Calculated properties

## S substituting for Cu at the coincidence interface of Al-terminated θ-CuAl2(001) with O-terminated α-quartz SiO2(0001), one solute atom per 1.08 nm², matched at 3:5 surface cells, rotated by 15°, SiO2 strained by 3.5% and -0.4%
PBEsol results
remark: not checked against measurements; an idealized interface, with no sites tried inside the SiO2; the partner has distorted; the solute relaxes over 1 Å off that site
lowest segregation energy, referenced to a substitutional site in bulk CuAl2 (negative values favour segregation): -2.25 eV

## S substituting for Cu at the metastable form of the coincidence interface of Al-terminated θ-CuAl2(001) with Ta-terminated WC-type TaN(0001), substituting on the most compressed Cu site, one solute atom per 1.08 nm², matched at 3:15 surface cells, rotated by 15°, TaN strained by 0.1% and -3.7%
r2SCAN results
remark: not checked against measurements; an idealized interface, with no sites tried inside the TaN; the clean interface may be only metastable; the solute relaxes over 1 Å off that site
E_seg relative to a substitutional site in bulk CuAl2 (negative if bound): -1.00 eV

## S_Al at the (101)[010] symmetric tilt grain boundary in θ-CuAl2, substituting on the most compressed Al site, one solute atom per 0.92 nm²
r2SCAN results
remark: not checked against measurements; a lower structure of the clean boundary exists; the solute relaxes over 1 Å off that site
E_seg relative to a substitutional site in bulk CuAl2 (negative if bound): -0.22 eV

## Al substituting for Cu at the coincidence interface of Al-terminated θ-CuAl2(001) with Ti(0001), one antisite atom per 1.08 nm², matched at 3:15 surface cells, rotated by 15°, Ti strained by 0.1% and -3.6%
r2SCAN results
remark: not checked against measurements; an idealized interface, with no sites tried inside the Ti; the partner has distorted; the host has moments that may be an artifact; the interface was relaxed in a higher electronic state; the antisite atom relaxes over 1 Å off that site
lowest segregation energy, referenced to a substitutional site in bulk CuAl2 (negative values favour segregation): -0.65 eV

## Cl substituting for Al at the coincidence interface of Al-terminated θ-CuAl2(001) with two sheets of graphene, one solute atom per 1.08 nm², matched at 3:20 surface cells, rotated by 15°, graphene strained by 3.5% and -0.4%
RPBE+D4 results
remark: not checked against measurements; an idealized interface, with no sites tried inside the graphene; the solute relaxes over 1 Å off that site
lowest segregation energy, referenced to a substitutional site in bulk CuAl2 (negative values favour segregation): -2.49 eV